Computed values

ωB97M-V/SMD//B3LYP-D4 gives HF2⁻ attack on the Si-Si bond of Si(NH2)3-SiH3 in water (cluster model of silicon-rich silicon nitride) (extra explicit waters: 3, etchant: 1 M, mechanism: associative) (remark: this method missed its lab check) a Gibbs energy of the reactant complex relative to the separated reactants (25 °C) of 25.7 kJ/mol, a Gibbs energy of the first transition state relative to the separated reactants (Si-F forms, 25 °C) of 30.0 kJ/mol, a Gibbs energy of the first intermediate relative to the separated reactants (adduct, 25 °C) of -22.9 kJ/mol, a Gibbs energy of the second transition state relative to the separated reactants (Si-F forms, 25 °C) of 39.2 kJ/mol, a Gibbs energy of the second intermediate relative to the separated reactants (adduct, 25 °C) of 4.8 kJ/mol and a Gibbs energy of the third transition state relative to the separated reactants (Si-Si breaks, 25 °C) of 26.9 kJ/mol.
PBE0-D3(BJ)/SMD//B3LYP-D4 gives the oxidation of the Ge–Si bond in the SiGe cluster model Ge(SiH3)(OH)2-SiH3 by H2SO5 in aqueous solution (1 mol dm⁻³ preassociated etchant, 3 further water molecules treated explicitly, oxidation in more than one elementary step) (remark: this method missed its lab check) a Gibbs energy of the reactant complex relative to the separated reactants (25 °C) of -6.4 kJ/mol.
LC-ωPBE-D3(BJ)/SMD//B3LYP-D4 gives Si–Si bond scission by OH⁻ in water for the silicon model cluster SiH(SiH3)2–SiH3 (extra explicit waters: 4, etchant: 1 M, mechanism: associative) (remark: this method missed its lab check) a Gibbs energy of the reactant complex relative to the separated reactants (25 °C) of 29.6 kJ/mol, a Gibbs energy of the first transition state relative to the separated reactants (Si-O forms, 25 °C) of 53.3 kJ/mol, a Gibbs energy of the first intermediate relative to the separated reactants (adduct, 25 °C) of 45.8 kJ/mol, a Gibbs energy of the second transition state relative to the separated reactants (Si-Si breaks, 25 °C) of 75.6 kJ/mol, a Gibbs energy of the second intermediate relative to the separated reactants (with the bond broken and a new group on the center, 25 °C) of 67.1 kJ/mol and a Gibbs energy of the third transition state relative to the separated reactants (H transfer, 25 °C) of 64.7 kJ/mol.
PBE0-D3(BJ)/SMD//B3LYP-D4 predicts that the aqueous cleavage of the Si-C bond of Si(OH)3-CH2OH (a cluster model of a low-k film, as made or after a plasma) by HF2⁻ (3 further explicit waters, etchant at 1 mol/L, associative path) (remark: this method missed its lab check) has a Gibbs energy of the reactant complex relative to the separated reactants (25 °C) of 6.6 kJ/mol.
PBE0-D3(BJ)/SMD//B3LYP-D4 gives the reaction of HF with AlCl2(H2O)–OAl(OH)2(H2O) (model compound for Al2O3) that cleaves the Al–O linkage in aqueous solution (plus 3 explicit H2O, etchant conc. 1 M, route beginning with attachment of the incoming group to the metal) (remark: this method missed its lab check; includes the metal's uptake of water; the metal may hold too few waters; forms with a further bridge, which can be much lower, were left out) a Gibbs energy of the reactant complex relative to the separated reactants (25 °C) of -34.1 kJ/mol, a Gibbs energy of the first transition state relative to the separated reactants (Al-F forms, 25 °C) of 13.7 kJ/mol, a Gibbs energy of the intermediate relative to the separated reactants (with the bond whole and a new group other than water on the metal, 25 °C) of -39.7 kJ/mol, a Gibbs energy of the second transition state relative to the separated reactants (Al-O breaks, 25 °C) of -4.3 kJ/mol and a Gibbs energy of the product complex relative to the separated reactants (25 °C) of -28.6 kJ/mol.
PBE0-D3(BJ)/SMD//B3LYP-D4 gives H3O⁺-assisted hydrolysis of Si(OH)F2–OSiH3 (a cluster mimicking SiO2) at the Si–O bond in water (1 extra explicit H2O, 1 M etchant, associative mechanism) (remark: this method missed its lab check; with so few waters the separated reactants lie too high, so the etchant seems too reactive) a Gibbs energy of the reactant complex relative to the separated reactants (25 °C) of 26.5 kJ/mol, a Gibbs energy of the first transition state relative to the separated reactants (Si-O forms, 25 °C) of 65.7 kJ/mol, a Gibbs energy of the first intermediate relative to the separated reactants (adduct, 25 °C) of 61.9 kJ/mol, a Gibbs energy of the second transition state relative to the separated reactants (H transfer, 25 °C) of 106.3 kJ/mol, a Gibbs energy of the second intermediate relative to the separated reactants (adduct, 25 °C) of 86.4 kJ/mol and a Gibbs energy of the third transition state relative to the separated reactants (Si-O breaks and H transfer, 25 °C) of 85.4 kJ/mol.
ωB97M-V/SMD//B3LYP-D4 gives silicon–hydrogen bond cleavage by the OH⁻ ion in water for silicon modeled as a Si(SiH3)3-H cluster (extra explicit waters: 6, etchant: 1 M, mechanism: associative) (remark: this method missed its lab check) a Gibbs energy of the reactant complex relative to the separated reactants (25 °C) of 26.6 kJ/mol, a Gibbs energy of the first transition state relative to the separated reactants (Si-O forms, 25 °C) of 51.5 kJ/mol, a Gibbs energy of the intermediate relative to the separated reactants (adduct, 25 °C) of 35.3 kJ/mol, a Gibbs energy of the second transition state relative to the separated reactants (Si-H breaks and H transfer, 25 °C) of 78.8 kJ/mol and a Gibbs energy of the product complex relative to the separated reactants (25 °C) of -52.1 kJ/mol.
DLPNO-CCSD(T)/CBS//B3LYP-D4 plus ωB97M-V/SMD solvation predicts that the reaction of HCl with Al(OH)2(H2O)–PH2 (model compound for AlP) that cleaves the Al–P linkage in aqueous solution (3 additional explicit water molecules, 1 M preassociated etchant, incoming ligand binds to the metal first) (remark: this method missed its lab check; includes the metal's uptake of water; the metal may hold too few waters) has a Gibbs energy of the reactant complex relative to the separated reactants (25 °C) of -29.5 kJ/mol, a Gibbs energy of the first transition state relative to the separated reactants (Al-Cl forms, 25 °C) of -6.1 kJ/mol, a Gibbs energy of the first intermediate relative to the separated reactants (with the bond whole and a new group other than water on the metal, 25 °C) of -35.0 kJ/mol, a Gibbs energy of the second transition state relative to the separated reactants (H transfer, 25 °C) of 13.0 kJ/mol, a Gibbs energy of the second intermediate relative to the separated reactants (with the bond whole and a new group other than water on the metal, 25 °C) of -74.4 kJ/mol and a Gibbs energy of the product complex relative to the separated reactants (25 °C) of -105.5 kJ/mol.
r2SCAN-D4/SMD//B3LYP-D4 gives the reaction of HF with Ti(OH)F2–OTi(OH)3 (model compound for TiO2) that cleaves the Ti–O linkage in aqueous solution (plus 3 explicit H2O, etchant conc. 1 M, route beginning with attachment of the incoming group to the metal) (remark: this method missed its lab check; includes the metal's uptake of water; the metal may hold too few waters; forms with a further bridge, which can be much lower, were left out) a Gibbs energy of the reactant complex relative to the separated reactants (25 °C) of -27.3 kJ/mol, a Gibbs energy of the first transition state relative to the separated reactants (Ti-F forms and H transfer, 25 °C) of 2.1 kJ/mol, a Gibbs energy of the intermediate relative to the separated reactants (with the bond whole and a new group other than water on the metal, 25 °C) of -63.3 kJ/mol and a Gibbs energy of the product complex relative to the separated reactants (25 °C) of -33.8 kJ/mol.
LC-ωPBE-D3(BJ)/SMD//B3LYP-D4 gives wet-chemical oxidation of the Si-Si bond in the SiGe model cluster Si(OH)3-Si(GeH3)3 by aqueous peracetic acid (3 extra explicit H2O, [etchant] = 1 M, multistep oxidation pathway) (remark: this method missed its lab check) a Gibbs energy of the reactant complex relative to the separated reactants (25 °C) of 10.6 kJ/mol, a Gibbs energy of the first transition state relative to the separated reactants (Si-O forms and H transfer, 25 °C) of 72.9 kJ/mol, a Gibbs energy of the first intermediate relative to the separated reactants (adduct, 25 °C) of 64.4 kJ/mol, a Gibbs energy of the second intermediate relative to the separated reactants (adduct, 25 °C) of 48.9 kJ/mol, a Gibbs energy of the third transition state relative to the separated reactants (Si-O forms, Si-Si breaks, O-O breaks and H transfer, 25 °C) of 86.1 kJ/mol and a Gibbs energy of the product complex relative to the separated reactants (25 °C) of -499.1 kJ/mol.
r2SCAN-D4/SMD//B3LYP-D4 predicts that the aqueous cleavage of the Si-N bond of Si(OH)3-NHSiH3 (a cluster model of silicon nitride) by F⁻ (4 further explicit waters, etchant at 1 mol/L, associative path) (remark: this method missed its lab check) has a Gibbs energy of the reactant complex relative to the separated reactants (25 °C) of 2.3 kJ/mol, a Gibbs energy of the first transition state relative to the separated reactants (Si-F forms, 25 °C) of 34.2 kJ/mol, a Gibbs energy of the first intermediate relative to the separated reactants (adduct, 25 °C) of 22.2 kJ/mol, a Gibbs energy of the second transition state relative to the separated reactants (H transfer, 25 °C) of 42.3 kJ/mol, a Gibbs energy of the second intermediate relative to the separated reactants (adduct, 25 °C) of 37.7 kJ/mol and a Gibbs energy of the third intermediate relative to the separated reactants (adduct, 25 °C) of 26.2 kJ/mol.
LC-ωPBE-D3(BJ)/SMD//B3LYP-D4 gives the aqueous cleavage of the Si-Si bond of SiF3-SiH2F (a cluster model of silicon) by HF2⁻ (3 further explicit waters, etchant at 1 mol/L, associative path) (remark: this method missed its lab check) a Gibbs energy of the reactant complex relative to the separated reactants (25 °C) of 28.6 kJ/mol, a Gibbs energy of the first transition state relative to the separated reactants (Si-O forms and H transfer, 25 °C) of 32.0 kJ/mol, a Gibbs energy of the first intermediate relative to the separated reactants (adduct, 25 °C) of -6.6 kJ/mol, a Gibbs energy of the second transition state relative to the separated reactants (Si-F forms, Si-O breaks and 3 H transfers, 25 °C) of 19.9 kJ/mol, a Gibbs energy of the second intermediate relative to the separated reactants (adduct, 25 °C) of -21.9 kJ/mol and a Gibbs energy of the third transition state relative to the separated reactants (Si-F forms and H transfer, 25 °C) of -2.9 kJ/mol.